DFT results

| compound | case | functional | remark | result |
|---|---|---|---|---|
| bare TiN(100) | reaction [C2H5S]* + Ru(EtCp)2 → EtCp* + [C2H5S]Ru(EtCp) (Ru(EtCp)2 = bis(ethylcyclopentadienyl)ruthenium) at a full inhibitor layer of diethyl sulfide (bound by Et2S → C2H5S* + C2H5*; 2.2 per nm²), 1.78 nm² cell, gas at 10 Pa | transition-state theory on rev-vdW-DF2//r²SCAN+rVV10 | not checked against measurements; an unconfirmed saddle; the product can fall back, so it assumes a further step that takes 1 s; the separated products may be too high; with estimated vibrations | log10 of the net turnover frequency in s⁻¹ at 150 °C, neglecting competing reactions -22.8; log10 of the net turnover frequency in s⁻¹ at 250 °C, neglecting competing reactions -20.6; log10 of the net turnover frequency in s⁻¹ at 350 °C, neglecting competing reactions -16.9 |
| bare Ru(0001) slab | triisobutylaluminium adsorbed on a full inhibitor layer of (dimethylamino)trimethylsilane (bound by SiMe3(NMe2) → SiC5H14N* + ½ H2; 1.9 per nm²), in-plane cell area 1.57 nm² | rev-vdW-DF2//r²SCAN+rVV10 | not checked against measurements; the inhibitors move aside, over an unknown barrier | non-dissociative adsorption energy (negative if bound) -0.86 eV |